DFT results

the gas-phase dissociative electron attachment e⁻ + B(CH2tBu)Cl2 → B(CH2tBu)Cl + Cl⁻ was studied in ωB97M-V//ωB97X-D3(BJ) (remark: not checked against measurements), where its thermodynamic threshold (T = 0 K) equals 1.63 eV.

h-BN-like GaN with 18.8% Ge and 6.25% compensating vacancies on the cation sublattice, constrained to be planar (0 GPa, Ga36Ge9N48 quasirandom supercell, single configuration) was studied in r²SCAN (remark: not checked against measurements), where its lattice parameter a equals 3.281 Å and its c-axis length equals 4.741 Å.

Within rev-vdW-DF2//r²SCAN+rVV10, the reaction Mo(PhEt)2 → C16H19Mo* + H* (by C-H scission; Mo(PhEt)2 = bis(ethylbenzene)molybdenum) at a full inhibitor layer of trimethoxy(propyl)silane (bound by Si(nPr)(OMe)3 → SiC5H13O2* + CH2O* + ½ H2; 2.0 per nm²), less one molecule per cell, on bare Mo(110) (1.54 nm² cell) (remark: not checked against measurements; from a constrained structure, not a true saddle) is found to have an ETS relative to the separated reactants of -1.09 eV and a shift of the transition-state energy by the inhibitor, inhibited less uninhibited surface, each at its best site of 2.00 eV.

Within r²SCAN+rVV10, the band of the rock of GeH3 bonded to Si (mixed with the motion of the slab's own bonds; 2 modes per cell) at the reacting site after the step GeH4(g) → GeH3* + H* (at the two atoms of one dimer (bare Si and bare Si)) on clean Si0.25Ge0.75(001)-2×1 (cell area 2.5 nm²) (remark: the product may have lower forms) is found to have a harmonic vibrational frequency of the band's lowest mode of 464 cm-1 and an upper end of the band's harmonic frequency range of 479 cm-1.

A vacancy of In in InGaZnO4 [P2/m] (with its cations ordered, on the In site with 6 O neighbours at a mean 2.19 Å, net spin 1 μB at charge -2 and 0 μB at charge -3) was studied in HISS + one-dimensional multiphonon theory with HSE06 coupling (remark: from an extrapolated curve; near or past the s-wave limit, so it only shows fast capture; such values missed their lab check badly, and real capture can be far faster), where its direct NMP hole capture cross section, 300 K, charge state -3 equals 9e-15 cm².

a free-standing (010) slab of monoclinic (P21/c) ZrO2 with 12 cation layers (without adsorbed species) was studied in r²SCAN+rVV10 (remark: not checked against measurements), where its mean metal–ligand bond distance ⟨d⟩ in metal layer 1 numbered from the surface and averaged over the two faces equals 2.092 Å, its mean metal–ligand bond distance ⟨d⟩ in metal layer 2 numbered from the surface and averaged over the two faces equals 2.145 Å, its mean metal–ligand bond distance ⟨d⟩ in metal layer 3 numbered from the surface and averaged over the two faces equals 2.140 Å, its mean metal–ligand bond distance ⟨d⟩ in metal layer 4 numbered from the surface and averaged over the two faces equals 2.142 Å, its mean metal–ligand bond distance ⟨d⟩ in metal layer 5 numbered from the surface and averaged over the two faces equals 2.142 Å and its mean metal–ligand bond distance ⟨d⟩ in metal layer 6 numbered from the surface and averaged over the two faces equals 2.143 Å.

Within LDA, a periodic stack of TiO2 and SiO2 (110) layers sharing one rutile lattice (2 and 1 cation planes in turn, stress-free, space group Cmmm, the ideal rutile cell's axes a ≤ b, single domain at 0 K and fixed strain) (remark: the same calculation in r2SCAN+rVV10 missed its lab check; functionals give different space groups; undoped rutile TiO2 comes out much too soft) is found to have a cross-plane relative permittivity εr between applied fields of ±1 MV/cm of 33.2, an induced polarization P_ind (1 MV/cm, E ⊥ layers) of 2.85 μC/cm² and a stored energy density ∫E dP from 0 to 1 MV/cm normal to the layers of 1.43 J/cm³.

Within optB88-vdW//rev-vdW-DF2, the elementary step CH3C(CH)OH* + * → CH3C(CH)O* + H* on CoSi2(111) with Si termination (remark: the same calculation in rev-vdW-DF2 missed its lab check) is found to have an intrinsic activation energy of the surface step, from the adsorbed reactant of 0.49 eV.

Within r²SCAN + T-matrix and Boltzmann transport, interstitial P in α-Al2O3 [R-3c] (charge +3, no free-carrier scattering, 1e20 defects/cm³) (remark: this method missed its lab check on dopants that give free carriers; the defect's scattering is probably a little low) is found to have a κL (⊥ c, 300 K) of 27.0 W m-1 K-1 and a phonon thermal conductivity parallel to the c-axis at T = 300 K of 28.2 W m-1 K-1.

the dissociative (e,2e) reaction of gas-phase C2H6 leading to neutral C2H5 and the H⁺ ion (parent molecule: ethane) was studied in CCSD(T)//ωB97X-D3(BJ), where its thermodynamic threshold (T = 0 K) equals 17.88 eV.

Within r²SCAN+rVV10, the reaction AlCl3(g) → AlCl2* + Cl* (dissociative adsorption; AlCl2 goes to the N atom and Cl to the Ga atom) at two bonded surface atoms (bare Ga and bare N) on pristine (11-20) facet of GaN (1.14 nm² supercell) (remark: not checked against measurements) is found to have an energy change on reactant adsorption (adsorbed minus separated) of -3.52 eV and a product energy relative to the isolated reactants of -2.05 eV.

the aqueous cleavage of the Si-Ge bond of SiH(GeH3)F-GeH3 (a cluster model of SiGe) by F⁻ (3 further explicit waters, etchant at 1 mol/L, associative path) was studied in ωB97M-V/SMD//B3LYP-D4 (remark: this method missed its lab check; no saddle was found, so a constrained structure stands in for it), where its ΔG(isolated reactants → TS3) at 25 °C with the Si-O bond forming in TS3 equals 35.6 kJ/mol.

Within rev-vdW-DF2, the reaction IrCp(CO)2* + H* → Ir(CO)2* + CpH* on Si-terminated IrSi(011) (axes b < a < c) (remark: this method puts whole depositions too far uphill) is found to have a surface reaction energy ΔE, each adsorbate in its own cell of -1.43 eV.

Within r²SCAN+rVV10, the reaction OH(surface) + HF(g) → F(surface) + H2O(g) on a-HfO2, initial OH density 6.7 nm⁻², OH → F exchange 1.7 nm⁻² (1.20 nm² surface cell) (remark: not checked against measurements; one patch of a glass that a learned potential made) is found to have a mean reaction energy between zero coverage and this coverage of -0.62 eV and an average reaction energy from 0.8 per nm² to this coverage of -0.49 eV.

Within r²SCAN+rVV10, the reaction MoOF4 → MoOF3* + F* (opening one of the surface's Si-N bonds) on a-Si3N4 slab terminated by NH2 (4.3 nm⁻²) and NH (4.3 nm⁻²) (1.16 nm² supercell) (remark: not checked against measurements; its edge-sharing tetrahedra may be unusually reactive; one patch of a glass that a learned potential made; the slab has a lower form) is found to have an energy of the adsorbed products relative to the separated reactants of -1.67 eV.

Within RPBE//rev-vdW-DF2, the surface reaction MoO2(NH3)Cl2(ads) → MoO2Cl2(ads) + NH3(ads) on Mo/N-terminated β-Mo2N(001) (remark: this method puts whole depositions too far uphill; the program warned about an electronic state) is found to have a surface reaction energy ΔE, each adsorbate in its own cell of -0.04 eV.